NbRu5Ta2Ti2 in P4/mmm | HSE | density of states within about 0.2 eV of the Fermi level 0.323 states/eV per atom
SSeZr in Pnma | GGA-PBEsol | energy of formation -1.46 eV/atom
Np2Se5 in P42/nmc | r²SCAN | density of states within about 0.4 eV of the Fermi level 0.628 states/eV per atom | spin polarisation near the Fermi level 79.10 %
Al4Cr3 in I4/mmm | GGA-PBEsol | density of states within about 0.4 eV of the Fermi level 0.546 states/eV per atom | spin polarisation near the Fermi level -8.99 % | largest spin moment on one atom 1.844 μB
Ag3LiO6Ru2(010) surface in C2/m, 4.4 Å slab | LDA | density of states within about 0.2 eV of the Fermi level 0.501 states/eV per atom | spin polarisation near the Fermi level -17.41 % | largest spin moment on one atom 0.140 μB
AlV3(110) surface in P4/mmm, 4.3 Å slab | HSE (remark: doubtful: it includes the strain energy of another functional's geometry) | surface energy 2.34 J/m2
Co4Ge6Sr(001) surface in I-42m, 12.8 Å slab | r²SCAN | mean distance to the nearest neighbour 2.375 Å | distance between the film's outermost nuclei 12.26 Å | shortest distance between two atoms 2.249 Å
In2AlP3 in C2, Ru substituting for In (site 2 of 3), 1 in 16 | r²SCAN | lattice constant a 5.719 Å | lattice constant b 17.28 Å | lattice constant c 5.713 Å | mean distance from the doped site to its 4 nearest neighbours 2.296 Å | change in volume per atom -1.351 %
CoPt3, (111)-oriented film, ~11 Å thick | r²SCAN | work function 5.33 eV
La2O(110) surface in P4/mmm, 10.2 Å slab | BLYP | density of states within about 0.2 eV of the Fermi level 1.039 states/eV per atom
In2Pt3 in P63/mmc | rMS-RPBEl | density of states within about 0.4 eV of the Fermi level 0.229 states/eV per atom
Ca2CdI6 in P-31m, atomically thin sheet, 4-layer slab | rVV10 | ionization energy 6.54 eV
double perovskite IrLa2MgO6(010) surface, 8.4 Å slab | GGA-PBEsol | net moment 0.10 μB/atom
MoCrC2 in P-3m1, Mn substituting for Cr (site 1 of 2), 1 in 8 | LDA | density of states within about 0.4 eV of the Fermi level 0.486 states/eV per atom
Au3CuIn(110) surface in P21/c, 8.7 Å slab | r²SCAN | density of states within about 0.2 eV of the Fermi level 0.304 states/eV per atom
AlCoTi in Cmcm | GGA-PBEsol | elastic Debye temperature 537.6 K